Na3BiCr2S6 (space group C2/m)
functional: r²SCAN
energy above hull: 53 meV/atom
cohesive energy: 3.60 eV/atom
density: 3.99 g/cm³
formation energy with spin-orbit coupling: -1.055 eV/atom

tetragonal lanthanum gold aluminum silicide La<sub>2</sub>Au<sub>4</sub>Al<sub>3</sub>Si (space group P-4m2, #115)
functional: r²SCAN
mean Bader charge (La): 1.59 e
mean Bader charge (Au): -2.08 e
mean Bader charge (Al): 1.62 e
mean Bader charge (Si): 0.27 e

monoclinic Y<sub>6</sub>Ge<sub>2</sub>TeS<sub>3</sub> (space group C2/m, #12)
functional: r²SCAN
absorption of a small sphere in water (400 to 700 nm): 17 μm²/μm³
absorption of a small sphere in water (700 to 1350 nm): 11 μm²/μm³

tetragonal Sc<sub>2</sub>AuZn intermetallic (space group P4/mmm, #123)
functional: r²SCAN
states at the Fermi level: 0.39 per eV per atom

rhombohedral Ta<sub>2</sub>Ru<sub>3</sub>Sn<sub>2</sub> intermetallic (space group R3m, #160)
functional: r²SCAN
electrons per atom (filled shells, Ta 5d): 3.7
band centre from the valence band top (filled shells, Ta 5d): -2.83 eV
electrons per atom (filled shells, Ru 4d): 7.5
band centre from the valence band top (filled shells, Ru 4d): -2.75 eV
electrons per atom (filled shells, Sn 5s): 1.3
band centre from the valence band top (filled shells, Sn 5s): -8.51 eV

tetragonal K<sub>2</sub>BaSb<sub>2</sub>O<sub>7</sub> (space group I4/mmm, #139)
functional: r²SCAN
mean electron mass: 0.41 electron masses

tetragonal La<sub>3</sub>BN<sub>3</sub> (space group P4/mmm, #123)
functional: r²SCAN
calculated band gap: 0.00 eV

rhombohedral CdFeSn(PO<sub>4</sub>)<sub>3</sub> (space group R3c, #161)
functional: r2SCAN+U
energy of formation: -2.23 eV per atom

Rb4ScNp3Te8 (space group R-3m)
functional: r2SCAN+rVV10
other spins edge below the valence band top: 0.80 eV
other spins edge above the conduction band bottom: 0.27 eV

triclinic francium silver fluoride FrAg<sub>3</sub>F<sub>6</sub> (space group P1, #1)
functional: HSE06
calculated least direct gap: 2.23 eV
calculated band gap with spin-orbit coupling: 2.19 eV

BaCaBr4 (space group P2/c)
functional: r2SCAN+rVV10
hole mass (at 2° from c): 1.7 m_e
hole mass (at 2° from the normal to the bc plane): 5.8 m_e

monoclinic Ba<sub>2</sub>RuO<sub>5</sub>(OH) (space group Cm, #8)
functional: r²SCAN
volume: 14.3 Å³ per atom